DFT results

We ran r2SCAN+rVV10 on orthorhombic Ca$_2$Si(011) covered by cubic GaSb(110) and found that its work per unit area to separate the interface into two free surfaces is 1.19 J m-2, its minimum distance across the interface d$_{min}$ is 2.38 Å and its dipole potential step across the interface is 1.64 eV.
When hexagonal TaB$_2$(10$\bar{1}$1) covered by bcc Nb(110) is calculated with r2SCAN+rVV10, the work per unit area to separate the interface into two free surfaces is 4.12 J m-2, the minimum distance across the interface d$_{min}$ is 2.22 Å and the work function of Nb minus that of TaB$_2$ is 0.206 eV.
When tetragonal CuAlSe$_2$(101) covered by monoclinic Ga$_2$O$_3$(100) is calculated with r2SCAN+rVV10, the work per unit area to separate the interface into two free surfaces is 0.504 J m-2, the minimum distance across the interface d$_{min}$ is 1.84 Å and the dipole potential step across the interface is -1.32 eV.
When rhombohedral RbTbSe$_2$(0001) covered by rhombohedral RbNdSe$_2$(0001), lattice match 3 is calculated with r2SCAN+rVV10, the work per unit area to separate the interface into two free surfaces is 1.18 J m-2, the minimum distance across the interface d$_{min}$ is 3.40 Å and the dipole potential step across the interface is -0.0417 eV.
We ran r2SCAN+rVV10 on cubic GaSb(110) covered by hexagonal WSe$_2$(0001), lattice match 3 and found that its work per unit area to separate the interface into two free surfaces is 0.224 J m-2, its minimum distance across the interface d$_{min}$ is 3.50 Å and its dipole potential step across the interface is 0.0498 eV.
When rock-salt MgO(100) covered by cubic ScS(100) is calculated with r2SCAN+rVV10 (remark: this method failed a lab check: work of separation), the work per unit area to separate the interface into two free surfaces is 0.496 J m-2.
When Im-3m Nb(110) on P63mc AlN(10-10) is calculated with r2SCAN+rVV10 (remark: this method failed a lab check: work of separation), the work per unit area to separate the interface into two free surfaces is 2.74 J m-2.
We ran r2SCAN+rVV10 on hexagonal LaBr$_3$(10$\bar{1}$1) covered by cubic SrHg(110) (remark: this method failed a lab check: work of separation) and found that its work per unit area to separate the interface into two free surfaces is 0.466 J m-2.
When cubic GeTe(100) covered by orthorhombic BaBr$_2$(001) is calculated with r2SCAN+rVV10, the work per unit area to separate the interface into two free surfaces is 0.347 J m-2, the minimum distance across the interface d$_{min}$ is 3.06 Å and the dipole potential step across the interface is -0.0523 eV.
When perovskite Ti$_3$AlC(100) covered by fcc Al(100) is calculated with r2SCAN+rVV10, the work per unit area to separate the interface into two free surfaces is 2.84 J m-2, the minimum distance across the interface d$_{min}$ is 2.14 Å and the work function of Al minus that of Ti$_3$AlC is -0.0371 eV.
When Pu2C3-type Y$_2$C$_3$(100) covered by cubic Yb(100) is calculated with r2SCAN+rVV10, the work per unit area to separate the interface into two free surfaces is 1.98 J m-2, the minimum distance across the interface d$_{min}$ is 2.49 Å and the work function of Yb minus that of Y$_2$C$_3$ is -1.03 eV.
We ran r2SCAN+rVV10 on Fm-3m Al(111) on Pm-3m Ti3AlN(111) and found that its work per unit area to separate the interface into two free surfaces is 3.37 J m-2, its minimum distance across the interface d$_{min}$ is 2.61 Å and its work function of Al minus that of Ti$_3$AlN is -0.532 eV.
When bcc W(110) covered by orthorhombic Pd$_3$B(001) is calculated with r2SCAN+rVV10, the work per unit area to separate the interface into two free surfaces is 4.40 J m-2, the minimum distance across the interface d$_{min}$ is 2.16 Å and the work function of Pd$_3$B minus that of W is -0.00415 eV.
We ran r2SCAN+rVV10 on cubic Li$_2$S(111) covered by tetragonal Zn$_3$P$_2$(101) and found that its work per unit area to separate the interface into two free surfaces is 0.892 J m-2, its minimum distance across the interface d$_{min}$ is 2.44 Å and its dipole potential step across the interface is 2.09 eV.
When trigonal Te(10$\bar{1}$0) covered by CrB-type NiB(010) is calculated with r2SCAN+rVV10 (remark: this method failed a lab check: work of separation), the work per unit area to separate the interface into two free surfaces is 1.03 J m-2.
When fcc Ag(111) covered by tetragonal TiAl(101) is calculated with r2SCAN+rVV10, the work per unit area to separate the interface into two free surfaces is 2.82 J m-2, the minimum distance across the interface d$_{min}$ is 2.77 Å and the work function of TiAl minus that of Ag is -0.0486 eV.